| Formula | Space group | Case | Functional | Remark | Result | lab value |
|---|---|---|---|---|---|---|
| SnV2S5Te | P3m1 | ε_biax = +1.5% in the (0001) plane, all other strains zero | HSE06+D3(BJ) | - | net magnetic moment μ 0.22 μB/atom | - |
| Hg2Pt2Ga | Immm | - | mBEEF | doubtful: it includes the strain energy of another functional's geometry | ΔE_f -0.22 eV atom⁻¹ | - |
| tantala (Ta2O5) | C2/m | ε_[100] = +1.2%, uniaxial | r2SCAN | - | cell length a 8.532 angstrom; unit-cell parameter b 6.758 angstrom; cell parameter along the c axis 5.659 angstrom; D_calc 5.922 g/cm³; mean nearest-neighbor separation 1.875 angstrom; shortest Ta–X distance (X in the first shell) 1.852 angstrom | unstrained Ta2O5 (rhombic): density = 8.2 g/cm³ |
| hydrogen chloride (HCl) | Pnma | at 1.5 GPa | HSE06 | - | calculated E_g^dir 7.331 eV | - |